Computed values

Formula  Space group  Case  Method  Remark  Result
Cu2ZnI4  I-42m, tetragonal  -1% uniaxial strain along [100]  r²SCAN  -  volume per atom 31.3 Å3/atom
KAgF2  P6_3/mmc, hexagonal  +1.5% biaxial strain in the (11-20) plane  GGA-PBEsol  -  computed bandgap 1.48 eV
B6P2AsSb3  P3m1, trigonal  -2.4% biaxial strain in the (10-10) plane  r²SCAN  without LO-TO splitting  top zone-centre optical mode 795 cm⁻¹
LaLiBi2  P4/nmm  -  PET-OMat-S (machine-learned potential)  without LO-TO splitting  top zone-centre optical mode 333 cm⁻¹
Y4Si3GeO14  Pm, monoclinic  -  r²SCAN  -  static dielectric constant ε_0 9.5
Y2RuZn  P4/mmm, tetragonal  -  LDA  -  volume per atom 19.7 Å3/atom
Cd2Zn3S3Se2  R3m, rhombohedral  -  GGA-PBEsol  -  single-crystal elastic constant C13 42.87 GPa; single-crystal elastic constant C33 122.7 GPa; single-crystal elastic constant C44 19.90 GPa; isotropic Poisson ratio (VRH) 0.334; longitudinal wave velocity of the polycrystalline aggregate 4.365 km s⁻¹; polycrystalline transverse sound velocity 2.180 km s⁻¹
ordered WTe0.25Se1.75  Cm, monoclinic  -  LDA  doubtful: it includes the strain energy of another functional's geometry  heat of formation -0.52 eV atom⁻¹
NaCoF6  R-3, rhombohedral  on the lattice of NaIrF6  GGA-PBEsol  doubtful: it relaxed to a cell whose proportions differ from the given one's by over 8%  lowest zone-center optical phonon frequency (negative if imaginary) 35.82 cm⁻¹
Sr2CaTe3  P-3m1, trigonal  -  LDA  doubtful: it includes the strain energy of another functional's geometry  heat of formation -1.72 eV atom⁻¹
Pb4Se3S  Cm  on the lattice of Sn4Se3S  GGA-PBEsol  doubtful  mean high-frequency relative permittivity 10.91; directionally averaged long-wavelength refractive index 3.304
rhombohedral BiAlO3  -  +2.4% biaxial strain in the (11-20) plane  DD-RSH-CAM  -  computed bandgap 5.10 eV